Simulation summary

When Bi2O2(SO4) in #15 is calculated with HSE, the total magnetic moment per atom is 0.0 μB per atom. When BrF3 in Cmc21 is calculated with HSE06+D3, the total magnetic moment per atom is 0.0 μB per atom. We ran r²SCAN on a (120)-oriented La11Ru4Cd9 surface in #65 and found that its surface formation energy is 0.8 J/m². We ran HSE on Cd4BeTe5 in #44 and found that its calculated smallest direct band-gap energy E_g,dir is 1.83 eV. We ran r²SCAN on Hf4Fe4Ge7 in I4/mmm and found that its elastic shear modulus is 90 GPa and its elastic modulus is 222 GPa. We ran HSE on PbGeO4 in #82 and found that its calculated smallest direct band-gap energy E_g,dir is 3.19 eV. We ran HSE on SrSmAlO4 in #107 (temperature: 300) and found that its κ_L along the highest-κ_L direction (BTE, HSE06, 300 K) is 6.40 W/(m K), its Tr(κ_L)/3 of the isotope-pure crystal at 300 K from the phonon Boltzmann equation with HSE06 is 5.87 W/(m K), its fraction of the scattering of heat-carrying phonons arising from four-phonon (4ph) processes in an HSE06 Boltzmann transport calculation at 300 K is 15.2 %, its phonon MFP at 50% of cumulative κ_L at 300 K from the HSE06 Boltzmann transport equation is 33.4 nm, its phonon thermal conductivity along a at 300 K from the BTE with HSE06 force constants is 6.40 W/(m K) and its HSE06-BTE κ_l ∥ b at 300 K is 6.40 W/(m K). When Ba2MnTiO5 in #46 is calculated with r2SCAN+U, the lowest optic-mode frequency ω_opt,min is 86 1/cm.